Simulation summary

Zr2Ti2VN5 in R-3m; SevenNet-0 (machine-learned potential); elastic constant C44 121.0 GPa; Poisson's ratio (Hill average) 0.314; longitudinal speed of sound in a polycrystal 7.506 km/s; transverse speed of sound in a polycrystal 3.910 km/s; elastic Debye temperature 592.4 K
Mg3Al2O6 in R3m; rigid-ion Morse (force field); elastic constant C44 34.81 GPa; Poisson's ratio (Hill average) 0.415; longitudinal speed of sound in a polycrystal 8.153 km/s; transverse speed of sound in a polycrystal 3.111 km/s; elastic Debye temperature 480.2 K